Computed values

PtAg3 (space group #221), Ca_Ag, 1-in-24 replacement by PET-OMAD-S (machine-learned potential) -> substitution energy E_sub -1.49 eV
YMoN3 (space group Ama2), (100) surface, 3.7 Å film by r2SCAN meta-GGA -> calculated band-gap energy 1.61 eV